Calculated properties

Calculations on Co<sub>2</sub>Ni<sub>3</sub> (space group Fdd2) with r2SCAN yield a nearest neighbours (Co–Ni) of 2.35 Å.
With r2SCAN, we obtain for EuB<sub>12</sub>H<sub>12</sub> (space group P31c) a mean Bader charge (Eu) of 1.61 e, a mean Bader charge (B) of 0.50 e and a mean Bader charge (H) of -0.63 e.
Calculations on Ba<sub>2</sub>ZnGa<sub>4</sub>Si<sub>3</sub> (space group P-4m2) with r2SCAN yield an interband ε2 (0.5 eV) of 43, an interband ε2 (0.75 eV) of 26, an interband ε2 (1 eV) of 30, an interband ε2 (1.25 eV) of 25, an interband ε2 (1.5 eV) of 28 and an interband ε2 (2 eV) of 26.
Calculations on ZnGa<sub>2</sub>Te<sub>2</sub>S<sub>2</sub> (space group C2) with r2SCAN+rVV10 yield a nearest neighbours (Ga–S) of 2.31 Å, a nearest neighbours (Zn–S) of 2.39 Å and a nearest neighbours (Ga–Te) of 2.58 Å.
Calculations on Tl<sub>4</sub>ICl<sub>3</sub> (space group Cmmm) with r2SCAN+rVV10 yield a band centre from the valence band top (filled shells, Cl 3p) of -2.44 eV.
Calculations on Ba<sub>3</sub>Sn<sub>2</sub>Sb<sub>4</sub> (space group C2/m) with r2SCAN+rVV10 yield an interband ε2 (0.5 eV) of 9.8, an interband ε2 (0.75 eV) of 9.5, an interband ε2 (1 eV) of 14, an interband ε2 (1.25 eV) of 15, an interband ε2 (1.5 eV) of 12 and an interband ε2 (2 eV) of 15.
Calculations on Ac<sub>2</sub>AuO<sub>2</sub> (space group I4/mmm) with r2SCAN yield an electrons per atom (filled shells, Au 5d) of 9.7, a band centre from the Fermi level (filled shells, Au 5d) of -4.44 eV, an electrons per atom (filled shells, Ac 6d) of 1.3, a band centre from the Fermi level (filled shells, Ac 6d) of -4.32 eV, an electrons per atom (filled shells, Ac 5f) of 0.4 and a band centre from the Fermi level (filled shells, Ac 5f) of -4.07 eV.
With r2SCAN, we obtain for LaAc(AsO<sub>4</sub>)<sub>2</sub> (space group I-4m2) a distance to the next valence band of 0.00 eV.